Compound	Space group	System	Theory	Cell volume per atom [A^3/atom]
RbAgSiCl₆	P312	pressurized to 1 GPa	HSE06	28.2
CrAl₄	I4/m	AFM stacking of FM (001) layers	PBEsol	14.3
La₄NiO₈	Cmmm	-	r2SCAN+rVV10	13.6
Co₂NiCu	P2₁/m	under uniaxial strain of +3% in the [100] direction	EAM (force field)	11.4